DFT results

crystal, space group, method, result
NiFeCrO4 spinel, "P4_122, no. 91", r2SCAN+U, site moments (Ni) 1.64 μB; site moments (Fe) -3.74 μB; site moments (Cr) 2.36 μB
double perovskite Ba2LuReO6, -, DFT (r2SCAN), permittivity at 633 nm (ε1) 2.9; permittivity at 633 nm (ε2) 0.06